compound & system & theory & remark & IR intensity per cell summed over both in-plane directions [km/mol] \\
\hline
(101) surface of α-cristobalite SiO2 with 4.9 Q³ silanols/nm² & band of the C-C stretch of CH bonded to two C and Hf (the lower in wavenumber of 2 such; one mode per cell) at the reacting site before the step O-Hf(C5H5)(NMe2)(OH)* + H2O → O-Hf(C5H5)(OH)2* + HNMe2 (earlier: HfCp(NMe2)3 binds at O-H and loses NMe2 as HNMe2, then H2O replaces the grafted group's NMe2 with OH, releasing HNMe2), in-plane cell area of 1.6 nm² & DFT-PBEsol & not checked against measurements; rough, from few k-points & 0.2 \\